First-principles data

Compound	System	Method	Remark	Result
amorphous SiO2 with 4.1 OH per nm²	reaction [C2H3O2]* + Zr(NMe2)4 → NMe2* + [C2H3O2]Zr(NMe2)3 (Zr(NMe2)4 = tetrakis(dimethylamido)zirconium) at a full inhibitor layer of acetic acid (bound by AcOH + OH* → C2H3O2* + H2O; 3.4 per nm²), 1.45 nm² cell, gas at 10 Pa	transition-state theory on ωB97M-V//r2SCAN+rVV10	not checked against measurements; from a constrained structure, not a true saddle; one patch of a glass that a learned potential made; the slab has a lower form; with estimated vibrations	log10 of the net turnover frequency in s⁻¹ at 150 °C, neglecting competing reactions 4.2; log10 of the net turnover frequency in s⁻¹ at 250 °C, neglecting competing reactions 3.5; log10 of the net turnover frequency in s⁻¹ at 350 °C, neglecting competing reactions 2.2
non-crystalline Si3N4 with 4.3 surface NH2 and 4.3 surface NH per square nanometer	reaction [C7H5O2]* + Ru(EtCp)2 → EtCp* + [C7H5O2]Ru(EtCp) (Ru(EtCp)2 = bis(ethylcyclopentadienyl)ruthenium) at a full inhibitor layer of benzoic acid (bound by PhCOOH + NH2* → C7H5O2* + NH3; 4.3 per nm²), less one molecule per cell,, 1.16 nm² supercell, gas pressure 10 Pa	transition-state theory on rev-vdW-DF2//r2SCAN+rVV10	not checked against measurements; from a constrained structure, not a true saddle; its edge-sharing tetrahedra may be unusually reactive; one patch of a glass that a learned potential made; the final products' energy is unknown; the slab has a lower form; with estimated vibrations	log10 of the net turnover frequency in s⁻¹ at 150 °C, neglecting competing reactions -75.7; log10 of the net turnover frequency in s⁻¹ at 250 °C, neglecting competing reactions -61.5; log10 of the net turnover frequency in s⁻¹ at 350 °C, neglecting competing reactions -51.9
H/Ru(0001) (θ = 1 ML, fcc hollows)	reaction HfCp(NMe2)3 → Hf(C5H5)(NMe2)2* + NMe2* (HfCp(NMe2)3 = (cyclopentadienyl)tris(dimethylamido)hafnium), 1.01 nm² supercell, gas pressure 10 Pa	transition-state theory on rev-vdW-DF2//r2SCAN+rVV10	this method missed its lab check on sticking probabilities; a lower path may exist; a lower, reacted state exists; another reaction may be faster; crowded by its periodic images; the product can fall back, so it assumes a further step that takes 1 s; with estimated vibrations	log10 of the net turnover frequency in s⁻¹ at 150 °C, neglecting competing reactions -19.1; log10 of the net turnover frequency in s⁻¹ at 250 °C, neglecting competing reactions -18.4; log10 of the net turnover frequency in s⁻¹ at 350 °C, neglecting competing reactions -18.0; log10 of the net turnover frequency in s⁻¹ at 450 °C, neglecting competing reactions -17.6
amorphous Al2O3 with 7.2 OH per nm²	reaction [C2H3O2]* + MoO2Br2 → Br* + [C2H3O2]MoO2Br* at a full inhibitor layer of acetic acid (bound by AcOH + OH* → C2H3O2* + H2O; 5.4 per nm²), 1.11 nm² cell, gas at 10 Pa	transition-state theory on HSE06-D3(BJ)//r2SCAN+rVV10	not checked against measurements; a chelated product may be lower; from a constrained structure, not a true saddle; includes a rearrangement of the surface; one patch of a glass that a learned potential made; other bonds change too; the product can fall back, so it assumes a further step that takes 1 s; the reference layer relaxed to a lower form; the slab has a lower form; with estimated vibrations	log10 of the net turnover frequency in s⁻¹ at 250 °C, neglecting competing reactions -16.0; log10 of the net turnover frequency in s⁻¹ at 400 °C, neglecting competing reactions -15.5; log10 of the net turnover frequency in s⁻¹ at 550 °C, neglecting competing reactions -15.2
a-TiO2 (4.1 OH/nm²)	reaction [C5H7O2]* + Ru(tmm)(CO)3 → [C5H7O2]Ru(tmm)(CO)2* + CO (Ru(tmm)(CO)3 = tricarbonyl(trimethylenemethane)ruthenium) at a full inhibitor layer of acetylacetone (enol) (bound by Hacac + OH* → C5H7O2* + H2O; 2.0 per nm²), less one molecule per cell,, 1.46 nm² supercell, gas pressure 10 Pa	transition-state theory on r2SCAN+rVV10	not checked against measurements; an unconfirmed saddle; one patch of a glass that a learned potential made; with estimated vibrations	log10 of the net turnover frequency in s⁻¹ at 150 °C, neglecting competing reactions -17.0; log10 of the net turnover frequency in s⁻¹ at 250 °C, neglecting competing reactions -13.9; log10 of the net turnover frequency in s⁻¹ at 350 °C, neglecting competing reactions -11.8
a-HfO2 (6.7 OH/nm²)	reaction [C4H4N]* + HfCp(NMe2)3 → NMe2* + [C4H4N]Hf(C5H5)(NMe2)2 (HfCp(NMe2)3 = (cyclopentadienyl)tris(dimethylamido)hafnium) at a full inhibitor layer of pyrrole (bound by pyrrole + OH* → C4H4N* + H2O; 3.3 per nm²), 1.19 nm² supercell, gas pressure 10 Pa	transition-state theory on HSE06-D3(BJ)//r2SCAN+rVV10	not checked against measurements; an unconfirmed saddle; one patch of a glass that a learned potential made; with estimated vibrations	log10 of the net turnover frequency in s⁻¹ at 150 °C, neglecting competing reactions -9.4; log10 of the net turnover frequency in s⁻¹ at 250 °C, neglecting competing reactions -8.7; log10 of the net turnover frequency in s⁻¹ at 350 °C, neglecting competing reactions -8.3
clean W(110)	reaction HfCl4 → HfCl3* + Cl* at a full inhibitor layer of 3-hexyne (bound by hexyne → C6H9* + ½ H2; 3.4 per nm²), less one molecule per cell,, 1.48 nm² supercell, gas pressure 10 Pa	transition-state theory on optB88-vdW//r2SCAN+rVV10	not checked against measurements; from a constrained structure, not a true saddle; the top may be a constrained point on the way into the layer; with estimated vibrations	log10 of the net turnover frequency in s⁻¹ at 150 °C, neglecting competing reactions 3.5; log10 of the net turnover frequency in s⁻¹ at 250 °C, neglecting competing reactions 1.7; log10 of the net turnover frequency in s⁻¹ at 350 °C, neglecting competing reactions -0.8
bare Cu(111)	reaction Mo(MeCp)(CO)2(NO) → Mo(MeCp)(CO)(NO)* + CO* (Mo(MeCp)(CO)2(NO) = dicarbonyl(methylcyclopentadienyl)(nitrosyl)molybdenum), 0.88 nm² cell, gas at 10 Pa	transition-state theory on optB88-vdW//r2SCAN+rVV10	r2SCAN+rVV10 missed its lab check on sticking probabilities; a lower path may exist; the product can fall back, so it assumes a further step that takes 1 s; the saddle may be that of another motion; with estimated vibrations	log10 of the net turnover frequency in s⁻¹ at 150 °C, neglecting competing reactions 1.0; log10 of the net turnover frequency in s⁻¹ at 250 °C, neglecting competing reactions -2.0; log10 of the net turnover frequency in s⁻¹ at 350 °C, neglecting competing reactions -4.0; log10 of the net turnover frequency in s⁻¹ at 450 °C, neglecting competing reactions -5.4